K$_3$Ta$_3$Si$_2$O$_{13}$ [P-62m, #189] was studied in HSE06, where its calculated minimum direct band gap equals 4.58 eV, its crystal density equals 5.48 g/cc and its energy relative to the most stable decomposition products equals 7 meV per atom.
Within r²SCAN, the (10-10) surface of Sm6Os5Be7 [P63/mcm] is found to have an E$_{surf}$ of 1.09 J/m^2.
CdZn$_3$S$_4$ [I-42m, #121] was studied in r²SCAN, where its atomic volume equals 20.9 Å3/atom.
NiGe(OH)$_6$ [P2$_1$, #4] was studied in r²SCAN+U (remark: the magnetic order is undecided), where its maximum local magnetic moment equals 1.73 μ_B, its magnetization equals 0.00 T and its magnetic energy difference ΔE = E$_{other}$ − E$_{FM}$ (lowest-energy other order) equals 0.0 meV per magnetic atom.
Within r²SCAN, NaCrTiO$_4$ [P2$_1$/m, #11] is found to have a crystal density of 3.71 g/cc, an energy relative to the most stable decomposition products of 29 meV per atom and an E$_{coh}$ per atom of 5.67 eV atom⁻¹.
Within r²SCAN, Mo$_8$Pd$_4$CN$_5$ [P-6m2, #187] is found to have a total magnetic moment per atom of 0.00 μ_B/atom.
Within HSE06, FeTh8Ru7Te8 [F-43m] is found to have a calculated E$_g$^SOC of 0.42 eV.
Interstitial H in Cu4PSe4I [I-4] was studied in the study of a defect (r²SCAN, against HSE06's band edges), where its formation energy of the defect with the Fermi level at mid-gap, under growth conditions that favour it equals 1.64 eV.